Computed values

diamond cubic Si (Fd-3m), B on Si's site next to Pt on Si's site, net spin 0 μB at charge +1 and 1 μB at charge 0 by DD-r2SCAN (remark: such values missed their lab check) => emission width at 0 K (electron capture at charge +1) 0.10 eV, emission width at 0 K (hole capture at charge 0) 0.08 eV
Zn→Ni substitution (Zn in place of Ni) at the Σ3 (111)[1-10] symmetric tilt GB in CsCl-structure NiAl, area per solute atom of 0.57 nm² by GGA-PBEsol (remark: not checked against measurements; the fracture surfaces are metastable) => Rice-Wang change in the work of separation per solute atom (negative if embrittling) (solute left where the cleavage finds it) -0.86 eV
the gas-phase dissociative ionization e⁻ + Ti(OtBu)4 → Ti(OtBu)3⁺ + OtBu + 2 e⁻ by ωB97M-V//ωB97X-D3(BJ) (remark: not checked against measurements) => thermochemical threshold energy at 0 K 10.47 eV
clean surface of InGaZnO4 in the amorphous phase, surface Zn atom (bonded to 3 O, and to C of the adsorbate; 1.1 Å below the adsorbate-free surface's top heavy atom; one of 2 alike) beside adsorbed InCp (with a ligand detached from its metal), surface concentration Γ = 0.86 nm⁻² by HSE06 ΔSCF on r2SCAN+rVV10 geometries (remark: its lab check passed, but had no case like this; one small patch, and a learned potential made the glass; partly dissociated, with a bond stretched by over 18%) => core-level Zn 2p3/2 binding-energy shift (relative to the substrate's own line) 0.07 eV
Ge(110):H (1 H per top Ge), etch step (*Ge)(*GeH)2Ge(NH2) + H2O(g) → (*Ge)(*GeH)Ge(NH2)(OH) + *GeH2 (H2O breaking the Ge-Ge chain bond), 1.36 nm² surface cell by HSE06-D3(BJ)//r2SCAN+rVV10 (remark: not checked against measurements) => adsorption energy before reaction (negative if bound) -0.35 eV, reaction energy (from the separated reactants to the product) 1.10 eV
elementary step *H2O → *OH + *H on Rh(211) in the presence of 1.7 adsorbed MeCp per nm², surface cell area 1.78 nm² by harmonic transition-state theory on RPBE//rev-vdW-DF2 (remark: the layer has a lower arrangement that the search missed; counts from the reactant's rearranged layer; any barrier to entering the layer is left out) => log10 of the reaction probability per collision from the gas (300 °C, if the layer doesn't block it) -8.3
MFM capacitor at 0 V (ferroelectric: tetragonal P4mm PbZr0.5Ti0.5O3 (001), both electrodes: Pd (001)), 16 cation planes thick, ending in (Zr,Ti)O2 below and PbO above, ordered alloy, fcc Pd strained to fit the film, single domain, polarized away from the top interface, planes counted from the interface that the polarization points away from by r2SCAN+rVV10 (remark: not checked against measurements; an interface reacted) => mean cation Bader charge in cation plane 7 1.40 e, mean cation Bader charge in cation plane 8 2.46 e, mean cation Bader charge in cation plane 9 1.40 e, mean cation Bader charge in cation plane 10 2.46 e, mean cation Bader charge in cation plane 11 1.40 e, mean cation Bader charge in cation plane 12 2.46 e
Cl loss from adsorbed Al(CH3)2Cl to give Al(CH3)2* and Cl* on the Al/Co termination of CoAl(110) after preadsorption of 6.6 CH3/nm², surface cell area 0.91 nm² by r2SCAN+rVV10//rev-vdW-DF2 (remark: the same calculation in rev-vdW-DF2 missed its lab check on clean surfaces' barriers; the barrier may be too high, as the path starts above the reactants' lowest state; the saddle has no imaginary mode on a rigid slab; the layer rearranges into a higher form than its reference, and a lower one may exist; the slab's lower magnetic state isn't used; the clean surface's value is doubtful) => energy of the transition state less that on the clean surface, both relative to the gas 1.80 eV
single Cu adatom on a 1-ML pseudomorphic Ru overlayer on W(110) by RPBE (remark: not checked against measurements; the clean slab's structure differs between functionals; the added element's arrangement is assumed) => hopping diffusion barrier in the easiest direction 0.478 eV
hydroxylated m-HfO2(-111) with terminal and bridging OH coverages of 2.3 and 2.3 nm⁻², surface Hf atom (bonded to 6 O, and to I of the adsorbate; 1.8 Å below the adsorbate-free surface's top heavy atom; one of 2 alike) beside intact adsorbed SiI4, surface concentration Γ = 0.76 nm⁻² by HSE06 ΔSCF on r2SCAN+rVV10 geometries (remark: its lab check passed, but had no case like this; partly dissociated, with a bond stretched by over 18%; at best metastable, as a reacted form is lower; less sure for a transition metal in a compound) => core-level Hf 4f7/2 binding-energy shift (relative to the substrate's own line) 0.08 eV
4H-SiC, O-Sc pair (O_i–Sc_Si), most favourable atomic arrangement for each defect charge by HSE (remark: not checked against measurements) => change in formation energy at a hydrostatic volume change of -1.5% (charge 0) 410 meV, change in formation energy at a hydrostatic volume change of +1.5% (charge 0) -400 meV, change in formation energy at -2% biaxial strain in the (001) plane (charge 0) 1383 meV, change in formation energy at +2% biaxial strain in the (001) plane (charge 0) -1344 meV, change in formation energy at -1% strain under uniaxial stress along [100] in the most favourable orientation (charge 0) 157 meV, change in formation energy at +1% strain under uniaxial stress along [100] in the most favourable orientation (charge 0) -327 meV
bare GaSb(110), etch step (*F)(*SbH)GaF2 → the surface without it + GaF3(g) (GaF3 leaving; once the site has reacted with 3 HF), 1.58 nm² cell by HSE06-D3(BJ)//r2SCAN+rVV10 (remark: not checked against measurements; no saddle was found) => activation barrier 1.68 eV
Ta substituting for Al at the Σ5 (310)[001] symmetric tilt grain boundary in L12 Al3Sc, one solute atom per 1.06 nm² by r²SCAN (remark: not checked against measurements) => Rice-Wang change in the work of separation per solute atom (negative if embrittling) (solute left where the cleavage finds it) 1.04 eV, change in the work of separation per area (solute left where the cleavage finds it) 0.16 J/m², free-surface segregation energy from a substitutional site in bulk Al3Sc (negative if bound) (solute left where the cleavage finds it) -0.47 eV
hydroxylated α-cristobalite SiO2(101) (single silanols, 4.9 OH/nm²), band of the O-H stretch of weakly hydrogen-bonded OH bonded to Si (the higher in wavenumber of 2 such; one mode per cell) at the reacting site after the step Hf-O-H* + AlMe3 → Hf-O-AlMe2* + CH4 (earlier: HfCl4 binds at O-H and loses Cl as HCl, then H2O replaces the grafted group's Cl with OH, releasing HCl (three times)), cell area 1.6 nm² by GGA-PBEsol (remark: not checked against measurements; the product may have lower forms; rough, from few k-points) => infrared intensity (per cell, summed over both in-plane directions) 210 km/mol
single Ti adatom on Au(111) with both in-plane lattice constants reduced by 1.5% by r2SCAN+rVV10 (remark: this method missed its lab check on metal adatoms; the adatom is metastable, as it's lower once it enters or rearranges the surface) => adsorption energy from the free atom (negative if bound) -3.562 eV
ferroelectric Pca2_1 Hf0.5Zr0.5O2(111) film sandwiched between Ru(0001) electrodes under short-circuit conditions, 6 cation planes thick, ordered alloy, hcp Ru strained to fit the film, abrupt single-domain model, polarization counted from cubic fluorite, polarized from bottom to top, with one added O atom just under cation plane 6 from the bottom (by its place in the cubic fluorite), one per 45 Å², neutral cell, planes counted from the interface that the polarization points away from by r2SCAN+rVV10 (remark: not checked against measurements; the added atom left the layer that it was put in) => mean cation Bader charge in cation plane 1 2.57 e, mean cation Bader charge in cation plane 2 2.67 e, mean cation Bader charge in cation plane 3 2.67 e, mean cation Bader charge in cation plane 4 2.67 e, mean cation Bader charge in cation plane 5 2.67 e, mean cation Bader charge in cation plane 6 2.57 e